Computed values

r²SCAN gives monoclinic Co16Ni2P9 [Cm] (close pair) an average DOS within approximately ±0.4 eV of the Fermi level of 0.536 states/eV per atom, a spin polarization near the Fermi level of -49.59 %, a net spin magnetization integrated over the cell of 8.282 Bohr magnetons, a maximum site-projected spin moment of 1.481 Bohr magnetons and an E_int of the pair (< 0 for attraction) of -0.153 eV.
r²SCAN predicts that trigonal Al2C [P-3m1] has a volume of 12 Å³ per atom.
GGA-PBEsol predicts that a neutral Zr_{Hf} center in tetragonal HZO [I4_1/a] (24-atom cell) has a calculated largest eigenvalue gap in the neighborhood of the Fermi level of 4.161 eV and a calculated HOMO-LUMO energy gap ΔEHL of 4.161 eV.
HSE predicts that a W_{Hf} center in orthorhombic HfCoSi [Pnma] (1 in 8) (remark: doubtful: it includes the strain energy of another functional's geometry) has a substitutional energy of 1.1 eV.